Within LDA, a (100) slab of CrCo5 (about 7 Å thick ({110} on the underlying cubic axes), with Rh for the outermost Co) (remark: doubtful) is found to have a net magnetic moment μ of 0.40 μB per atom.

In2Al5GaB2P10 [Cm] was studied in PBEsol, where its average volume per atom equals 19.6 Å³ per atom.